- Mg2Sn2GeO8 (C2/m), neutral O vacancy (next to 1 Ge), 26-atom cell, from the pure elements: MACE-MPA-0 (machine-learned potential) defect formation energy 4.6 eV
- SrAg2Al3 (P6/mmm, No. 191), Zn replacing Ag, 1 of 12 replaced: HSEsol (remark: doubtful) mean density of states in a window of roughly ±0.4 eV centred on EF 0.210 states/eV per atom
- TiAl7 (P2/m): WC mean density of states in a window of roughly ±0.4 eV centred on EF 0.481 states/eV per atom
- tantalum disulfide (TaS2) (R-3m, No. 166), Na replacing Ta, 1 of 8 replaced: r²SCAN+D3(BJ) length of lattice vector a 3.443 angstrom, c-axis length 35.22 angstrom, avg. dopant–NN distance (6 neighbors) 2.561 angstrom, relative variation of the volume per atom 2.514 %
- RhPtCu2 (11-20) (R3m, No. 160), 8.0-Å-thick slab: HSE12 (remark: doubtful) mean density of states in a window of roughly ±0.2 eV centred on EF 0.431 states/eV per atom
- Ba2MnO4 (I4/mmm), (001) surface, 13.1 Å film: PET-OMat-S (machine-learned potential) (remark: not the ground state) surface energy per unit area 0.3 J/m^2
- V5Pd (C2/m, No. 12): MEAM (force field) (remark: doubtful: it relaxed to a cell whose proportions differ from the given one's by over 8%) cell volume per atom 14 A^3/atom
- NaAgIn2Te4 (I-4, No. 82), neutral Ag on the In site (site 2 of 2), 32-atom host supercell: r2SCAN (remark: doubtful: the moment doesn't fit the electron count, so bands are partly filled on this k-mesh) total spin moment per cell 1.208 Bohr magnetons, max. atomic spin moment ms 0.121 Bohr magnetons
- BaZnGe3 (I4mm, No. 107), Au replacing Zn, 1 of 5 replaced: PBEsol+D3(BJ) mean density of states in a window of roughly ±0.4 eV centred on EF 0.325 states/eV per atom
- SrMn2F6 (C2/m, No. 12): DD-RSH-CAM (remark: not the ground state) calculated largest gap near EF 9.071 eV, calculated energy separation between the highest filled and lowest empty states 9.071 eV, max. atomic spin moment ms 4.500 Bohr magnetons
- CdHg6SeTe6 (Imm2), neutral Cd-on-Te antisite (site 1 of 3), 28-atom cell: r2SCAN average outward breathing displacement of the defect's nearest neighbours -0.011 angstrom, largest atomic shift in the host crystal 0.445 angstrom
- La2PbI2 (P-3m1): r²SCAN+rVV10 cell volume per atom 41 A^3/atom
- V6MoAl (Pm-3, No. 200), neutral Mo vacancy, 32-atom supercell, referenced to the pure elements: mBEEF (remark: doubtful: it includes the strain energy of another functional's geometry) defect formation energy 2.9 eV
- ditungsten nitride (W2N) (P6_3/mmc, No. 194), neutral Xe interstitial, 24-atom host supercell: HSE06 mean density of states in a window of roughly ±0.4 eV centred on EF 0.272 states/eV per atom
- nickel monosilicide (NiSi), (001) slab, film thickness ~8 Å: PBEsol length of lattice vector a 3.376 angstrom, b lattice parameter 5.082 angstrom, mean NN distance 2.251 angstrom, thickness between the outermost atoms 6.711 angstrom
- Ni3PtPd3Al (C2/c): r2SCAN crystal density 11.24 g/cc, mean NN distance 2.593 angstrom, length of lattice vector a 5.301 angstrom, b lattice parameter 15.13 angstrom, c-axis length 5.292 angstrom, β (conventional cell) 92.86 deg
- NpB2C (R-3m, No. 166), S replacing B, 1 of 12 replaced: PBEsol substitution energy E_sub 2.0 eV
- Nb3B2 (101) (P4/mbm, No. 127), 7.2-Å-thick slab: HSE06 (remark: doubtful: it includes the strain energy of another functional's geometry) surface energy per unit area 3.6 J/m^2
- La3PdPt3Ga4 (Imm2, No. 44): PET-MAD-S 1.6 (machine-learned potential) G_VRH 16.41 GPa, isotropic Young's modulus in the Voigt–Reuss–Hill (VRH) scheme 46.26 GPa, highest phonon frequency at q = 0 for the cell used in the calculation 204.1 cm^-1, E_mix (ref. La3Pd4Ga4 and La3Pt4Ga4, both Immm) -19.00 meV atom⁻¹, polycrystalline Poisson's ratio ν (Hill average) 0.410, longitudinal sound speed in the polycrystalline material 3.315 km s⁻¹
- Pt7Cu5 (P4mm, No. 99), Ni replacing Pt (site 4 of 7), 14.3% Ni substitution: AM05 mean density of states in a window of roughly ±0.4 eV centred on EF 1.007 states/eV per atom, spin polarisation near the Fermi level -8.83 %, total spin moment per cell 0.796 Bohr magnetons, max. atomic spin moment ms 0.482 Bohr magnetons
- Ba2Al4Si3Ge (P-4m2, No. 115), neutral Al vacancy (site 1 of 3), 30-atom supercell, referenced to the pure elements: r2SCAN defect formation energy -0.3 eV
- hexagonal WSi2 (P6222), C substituting for Si, 1 in 18: r²SCAN-L (remark: doubtful: it includes the strain energy of another functional's geometry) substitution energy E_sub 3.4 eV
- Zn2BiSbO6 (R-3), Se substituting for O, 1 in 18: r²SCAN+D3(BJ) calculated largest gap near EF 2.765 eV, calculated energy separation between the highest filled and lowest empty states 2.765 eV
- ScZn2 (P6_3/mmc, No. 194), Cd replacing Zn (6-fold site), 1 of 24 replaced: r2SCAN length of lattice vector a 5.238 angstrom, c-axis length 8.451 angstrom, avg. dopant–NN distance (6 neighbors) 2.689 angstrom, relative variation of the volume per atom 1.278 %
- Ca2GaAl (Cmcm): PBEsol mean density of states in a window of roughly ±0.4 eV centred on EF 0.627 states/eV per atom
- WMn2Si (Fm-3m, No. 225): PBEsol incompressibility 297 GPa
- Zr5InPb3 (P6_3/mcm, No. 193), Cd replacing In, 1 of 4 replaced: r2SCAN length of lattice vector a 8.892 angstrom, c-axis length 6.018 angstrom, avg. dopant–NN distance (8 neighbors) 2.932 angstrom, relative variation of the volume per atom -0.223 %
- InBi3Te4 (100) (I4/mmm, No. 139), 16.0-Å-thick slab: HSE06 calculated bandgap 0.0 eV
- Ni4AgIn (F-43m, No. 216), neutral In vacancy, 24-atom host supercell: r2SCAN (remark: not the ground state; doubtful) mean density of states in a window of roughly ±0.4 eV centred on EF 1.036 states/eV per atom
- germanium disulfide (GeS2) (I-42d, No. 122), Bi replacing S, 1 of 20 replaced: HSE06 substitution energy E_sub 1.5 eV
- KAuCl2 (C2/m, No. 12): r²SCAN+SOC calculated bandgap 3.7 eV
- Ti7Rh (100) (Immm, No. 71), 7.7-Å-thick slab: r2SCAN mean NN distance 2.635 angstrom, extent of the slab's atomic coordinates along the surface normal 6.038 angstrom, minimum interatomic distance 2.450 angstrom